DFT results

Task: estimate the PBEsol result for the barium iridium palladium oxide Ba2IrPdO6 (space group Fm-3m) (remark: not the ground state; doubtful).
Answer: E_f -1.56 eV/atom